Computed values

SnCl3F3Si (C2/m, No. 12); DFT (LDA); hole mass (harmonic mean over directions): 2.176 m_e
Cs3Tl2GaO6 (C2/m), +0.75% biaxial strain in the (010) plane; DFT (r2SCAN) (remark: doubtful); hole mass (harmonic mean over directions): 2.107 m_e
LuF3 (Pmmn, No. 59); DFT (r2SCAN) (remark: doubtful); hole mass (harmonic mean over directions): 2.001 m_e
Fr2NaLiTe2 (P-4m2, No. 115); DFT (PBEsol); hole mass (harmonic mean over directions): 0.743 m_e; shear modulus (Hill average): 8.23 GPa; Young's modulus (Hill average): 21.26 GPa; elastic constant C11: 29.06 GPa; elastic constant C12: 9.18 GPa
LiAgAlInS4 (I-4); DFT (r2SCAN); hole mass (harmonic mean over directions): 1.577 m_e; shear modulus (Hill average): 19.87 GPa; Young's modulus (Hill average): 52.92 GPa; elastic constant C11: 68.73 GPa; elastic constant C12: 42.35 GPa
BaAg2SiS3Se (Cmm2); WC; hole mass (harmonic mean over directions): 0.424 m_e
C14H8Fe2N6O4S4 (P-1, No. 2); r²SCAN+D3(BJ) (remark: doubtful); hole mass (harmonic mean over directions): 5.976 m_e
double perovskite Sr2AlTaO6 (Fm-3m, No. 225), biaxially strained by +0.5% in the (110) plane; vdW-DF3-opt2; hole mass (harmonic mean over directions): 1.148 m_e